compound; space group; case; functional; remark; result
2H-MoSe2:F (P63/mmc, 6.25% Se-site substitution, [F] = 2.0×10²¹ cm⁻³); -; bulk layered, fixed cell of the undoped crystal (r2SCAN+rVV10), periodic neutral dopants, mirror-only m site, SOC excluded; TASK on r2SCAN+rVV10 geometries; "not checked against measurements; another form is close in energy, and other methods may prefer it"; "F character of the CBM 1.7 %; conduction band edge spin splitting (minority minus majority) -0.036 eV"
tetragonal WSi2; No. 139; Cd dopant on a W site, element-rich limits at μi = μi(pure element) or where a vacancy formation energy reaches zero, other compounds neglected; r²SCAN; "not checked against measurements; may not be converged with the cell's size"; "dissolution energy of Cd from bulk Cd (W-rich) 5.07 eV; dissolution energy of Cd from bulk Cd (Si-rich) 4.13 eV"
β-Si3N4; -; defect pair of a Hf dopant on a Si site and a Mg dopant on a Si site, charge -2, atom: Mg with 4 N at 1.92 to 1.98 Å, part of the defect; HSE06 ΔSCF on r2SCAN geometries; "such values missed their lab check, which had only other elements; the frozen core may make Mg's shifts 10 to 20% too large"; Mg 2p BE shift referenced to the magnesium-on-silicon defect with charge -2 0.14 eV
amorphous indium gallium zinc oxide with an atomic ratio of In:Ga:Zn = 2:1:3; -; "O atom (bonded to 2 In and 2 Zn; 3.36 Å from the defect) at an O vacancy holding one H (charge +1; as H on metal; the missing O was bonded to 1 Ga and 2 Zn; nearest metals Ga at 1.8 Å, Zn at 1.9 Å, Zn at 2.1 Å, Zn at 2.9 Å and Ga at 3.3 Å)"; r²SCAN; "not checked against measurements; a learned potential made the glass; without the cell's charged background, about 0.2 eV higher per unit of positive charge; with the core hole its sign may differ"; "O 1s BE shift (initial state only) vs. mean O BE of the defect-free film 0.45 eV; defect-induced initial-state shift in the O 1s binding energy of the same atom 0.08 eV"